First-principles data

crystal	symmetry	system	theory	cell volume per atom [Å³ per atom]
ordered PtS0.5Se0.5	P-6m2	-	DFT (PBE)	18.0
PbNdV2O5 (lead neodymium vanadium oxide)	P4/mmm	-	DFT (PBEsol)	11.9
Sn2GeSiO8	Cmm2	-	MACE-MPA-0 (machine-learned potential)	10.6
HfZrNb2O8 (hafnium zirconium niobium oxide)	P2/m	-1.5% uniaxial deformation along [010]	DFT (PBE)	10.7